Calculated properties

We ran r2SCAN on InOF (P21/c) and found that its average In-site bond length (7 nearest neighbors) is 2.229 Å.